With DFT-HSE06, we obtain for a chromium interstitial (Crᵢ) in diamond cubic elemental silicon in Fd3̄m, no. 227 (charge +1, spin 5/2, about Td symmetry, nucleus: Si with 4 Si at 2.33 to 2.42 Å and 1 Cr at 2.47 Å, 2.47 Å from the atom with the most spin, mean of 4 alike) (remark: the isotropic part lacks core polarization) an eigenvalue of A(²⁹Si) closest to zero of 7.44 MHz, a middle principal silicon-29 HFC value by magnitude of 7.44 MHz and a largest-magnitude principal component of A(²⁹Si) of 9.52 MHz.